DFT results

With LAK ΔSCF on r2SCAN geometries, we obtain for an In atom (with a share of the trapped electrons; neighbours O at 2.17, 2.18, 2.32, 2.37 and 2.44 Å; nearest metal Zn at 2.65 Å; 1.87 Å from the defect) at an O vacancy (charge 0; the missing O was bonded to 2 In, 1 Ga and 1 Zn; nearest metals Zn at 1.5 Å, In at 1.9 Å, Ga at 2.1 Å, In at 3.0 Å and Ga at 3.6 Å) in amorphous InGaZnO4 (cooled at 3 K/ps) (remark: not checked against measurements; a learned potential made the glass; includes a lasting rearrangement of the glass) an In 3d core-level binding energy shift relative to the In average in the defect-free film of -0.81 eV.